Computed values

Formula & System & Method & Remark & Result \\
\hline
free-standing ZrO2 slab (parent phase: monoclinic P21/c, orientation: (010), cation layers: 6) & adsorbate density 1 HF/27 Å² on each face & r2SCAN+rVV10 & the same calculation in HSE06 missed its lab check; sensitive to the arrangement of H; the k-mesh can miss a band edge & ionisation energy (from the bulk band edge, mean of both faces) 7.83 eV \\
free-standing HfO2 slab (parent phase: monoclinic P21/c, orientation: (-111), cation layers: 5) & surface excess of 1 O per 44 Å² on each side, as peroxo species & one-shot HSE06 on r2SCAN+rVV10 orbitals and geometries & not checked against measurements; the k-mesh can miss a band edge & ionisation energy (mean of both faces) 8.02 eV; electron affinity (mean of both faces) 2.44 eV; computed band gap (counting any surface states) 5.58 eV \\
free-standing Hf0.5Zr0.5O2 slab (parent phase: monoclinic P21/c, orientation: (001), cation layers: 4) & Hf/Zr alternating plane by plane, after adsorption of 2 H2O per side per 27 Å² cell & one-shot HSE06 on r2SCAN+rVV10 orbitals and geometries & not checked against measurements; sensitive to the arrangement of H; the k-mesh can miss a band edge & ionisation energy (face with the higher vacuum level) 7.30 eV; ionisation energy (face with the lower vacuum level) 7.12 eV; electron affinity (face with the higher vacuum level) 1.63 eV; electron affinity (face with the lower vacuum level) 1.45 eV; computed band gap (counting any surface states) 5.67 eV \\